Simulation summary

With MACE-MPA-0 (machine-learned potential), we obtain for substitutional Mg on the Ag site (Mg_Ag) in CoAg [R3̄m] (substitution level 1/16) a substitution energy of -0.94 eV.
With PBEsol+D3(BJ), we obtain for Cl substituting for Te (site 3 of 3) in Bi2TeSe [P3m1] (1 in 9) (remark: doubtful: it includes the strain energy of another functional's geometry) a substitution energy of -0.46 eV.
With PET-OMat-S (machine-learned potential), we obtain for substitutional Fe on the Co site (Fe_Co) in costibite CoSbS (substitution level 1/8) a substitution energy of 0.24 eV.
Calculations on substitutional I on the S site (I_S) (4-fold site) in Co₉S₈ [I4/mmm] (substitution level 1/16) with PET-OMat-S (machine-learned potential) yield a substitution energy of 2.12 eV.
With SevenNet-l3i5 (machine-learned potential), we obtain for substitutional H on the O site (H_O) in Ga₂O₃ [Ia3̄] (substitution level 1/24) a substitution energy of 4.23 eV.
With DFT-LDA, we obtain for substitutional Co on the Al site (Co_Al) in γ-LiAlO₂ (substitution level 1/8) (remark: doubtful: it includes the strain energy of another functional's geometry) a substitution energy of 6.76 eV.
Calculations on substitutional Cl on the S site (Cl_S) (next to 3 W) in NbWS₄ [P6̄m2] (substitution level 1/16) with optB88-vdW (remark: doubtful: it includes the strain energy of another functional's geometry) yield a substitution energy of 0.90 eV.
With PET-MAD-S 1.6 (machine-learned potential), we obtain for substitutional P on the S site (P_S) (next to 3 Hf) in HfTiS₂Se₂ [P3m1] (substitution level 1/8) (remark: doubtful: it includes the strain energy of another functional's geometry) a substitution energy of 2.48 eV.
Calculations on substitutional N on the C site (N_C) (site 3 of 3) in ordered Sn₀.₂Si₀.₈C [I4̄m2] (substitution level 1/25) with DFT (PBEsol) (remark: doubtful) yield a substitution energy of -0.86 eV.
With r2SCAN meta-GGA, we obtain for substitutional Si on the As site (Si_As) in In₂Al₂P₃As [Pm] (substitution level 1/4) a substitution energy of 2.03 eV.
Calculations on substitutional Al on the Si site (Al_Si) (site 4 of 4) in ordered W₀.₇₅Mo₀.₂₅Si₂ [P2/m] (substitution level 1/16) with MACE-MPA-0 (machine-learned potential) yield a substitution energy of 0.30 eV.
With r2SCAN meta-GGA, we obtain for substitutional In on the Si site (In_Si) (next to 2 C) in Si₂CGe [Pmm2] (substitution level 1/16) (remark: doubtful: it includes the strain energy of another functional's geometry) a substitution energy of 1.11 eV.
With SCAN, we obtain for substitutional Bi on the Os site (Bi_Os) in RbOs₂O₆ [I4₁/amd] (substitution level 1/8) (remark: doubtful: it includes the strain energy of another functional's geometry) a substitution energy of 1.37 eV.
Calculations on substitutional Zr on the La site (Zr_La) in LaRu₃Si₂ [P6/mmm] (substitution level 1/9) with r2SCAN meta-GGA (remark: doubtful: the cells may differ in a second way, such as a distortion that only some of them made, so their differences needn't come from the stated change) yield a substitution energy of 1.25 eV.
With PET-OMat-S (machine-learned potential), we obtain for substitutional Sb on the Si site (Sb_Si) (site 4 of 5) in ordered Sn₀.₃₇₅Si₀.₆₂₅ [R3m] (1-in-20 doping, with +1.6% equibiaxial strain parallel to (0001)) a substitution energy of 0.36 eV.
With MACE-MPA-0+D3(BJ) (machine-learned potential), we obtain for substitutional P on the Te site (P_Te) (site 2 of 3) in As₂Te₃ [C2/m] (substitution level 1/18) a substitution energy of 0.81 eV.
With DFT-LDA, we obtain for Cr substituting for Co in CoNiF4 [Cmmm] (1 in 4) (remark: doubtful: it includes the strain energy of another functional's geometry) a substitution energy of -2.22 eV.
With DFT-LDA, we obtain for substitutional B on the Si site (B_Si) (site 2 of 2) in WSiC₂ [P3m1] (substitution level 1/8) (remark: doubtful: it includes the strain energy of another functional's geometry) a substitution energy of 1.76 eV.
Calculations on substitutional Sb on the Sn site (Sb_Sn) in TiSnS₃Se [P3m1] (substitution level 1/4) with PBE+rVV10L (remark: doubtful: it includes the strain energy of another functional's geometry) yield a substitution energy of 0.82 eV.
With r2SCAN meta-GGA, we obtain for substitutional Ge on the Al site (Ge_Al) (next to 3 Ni) in NiCuAl₄ [P3m1] (substitution level 1/16) a substitution energy of 0.67 eV.
Calculations on Hf substituting for Y in YB6 [Pm-3m] (1 in 8) with r2SCAN meta-GGA yield a substitution energy of 3.88 eV.
With DFT-LDA, we obtain for O substituting for N (next to 3 In and 3 Sc) in Sc3InN4 [R-3m] (1 in 16) (remark: doubtful: it includes the strain energy of another functional's geometry) a substitution energy of -2.76 eV.
Calculations on substitutional Sb on the S site (Sb_S) (next to 4 Cd) in Cd₅ZnS₃Se₃ [P3m1] (substitution level 1/9) with PBE+D3(BJ) (remark: doubtful: it includes the strain energy of another functional's geometry) yield a substitution energy of 2.65 eV.
Calculations on substitutional Bi on the W site (Bi_W) (site 3 of 3) in NbW₃Se₈ [Pmm2] (substitution level 1/6) with MACE-MPA-0 (machine-learned potential) (remark: doubtful: it includes the strain energy of another functional's geometry) yield a substitution energy of 3.48 eV.